First-principles data

When Lu$_{2}$NiO$_{5}$ in Immm is calculated with r²SCAN+U, the average volume per atom is 14 Å³/atom.
When La$_{5}$YGe$_{4}$ in R$\bar{3}$ is calculated with r2SCAN (remark: the magnetic order is undecided), the largest local moment is 0.08 μ_B, the saturation magnetic polarisation J$_{s}$ is 0.04 T and the spin polarization ratio at the Fermi energy (absolute value) is 3 %.
When CuHfVO$_{5}$ in P1 is calculated with r2SCAN, the average volume per atom is 11 Å³/atom.
When Zr$_{2}$IrSn in Fm$\bar{3}$m is calculated with r2SCAN, the crystal density is 10.23 g/cc, the formation energy with respect to competing phases is 414 meV atom⁻¹, the energy of cohesion is 5.83 eV/atom and the electronic density of states at the Fermi level N(E$_{F}$) is 1.22 per eV per atom.
We ran r2SCAN on FeNi$_{2}$Au in Pmc2$_{1}$ and found that its average volume per atom is 13 Å³/atom.
We ran r²SCAN+rVV10 on CaYPTe in R3m and found that its incompressibility is 61 GPa.
When AcFe$_{2}$Ge$_{2}$ in C2/m is calculated with r²SCAN+DMFT at 600 K with a fixed double counting, paramagnetic, the paramagnetic DMFT band gap is 0.0 eV, the largest unscreened (instantaneous) local moment along one axis within DMFT is 2.34 μ_B and the largest dynamically screened local magnetic moment along a single axis in the paramagnetic phase (DMFT) is 1.76 μ_B.
We ran r2SCAN on Pd$_{3}$Au$_{8}$ in C2/m and found that its G is 36 GPa and its modulus of elasticity in tension is 100 GPa.